Computed values

crystal	symmetry	case	method	remark	result
orthorhombic ScNiAlO4 (scandium nickel aluminum oxide)	Imma	neutral point defect V_{O} (4-fold site), relative to the pure elements, supercell of 28 atoms	r2SCAN	not the ground state	formation energy 6.45 eV
monoclinic Al3InB4As8	Cm	-	r2SCAN+SOC	-	density of states within about 0.4 eV of the Fermi level 0.056 states/eV per atom
HoFe2B2	I4/mmm	-	optB86b-vdW+U	-	magnetic moment 1.05 μB/atom
orthorhombic LaNiGe2 (lanthanum nickel germanide)	Cmcm	-	r2SCAN+rVV10	-	density of states within about 0.2 eV of the Fermi level 0.432 states/eV per atom